Calculated properties

| Compound | Symmetry | Case | Method | Surface energy [J/m^2] |
|---|---|---|---|---|
| CdZn(NH₂)F₃ | Cmc2₁ | (110) slab | DFT (r2SCAN) | 0.38 |
| Ac₃TlO | Pm3̄m | (111) slab | r2SCAN+rVV10 | 0.92 |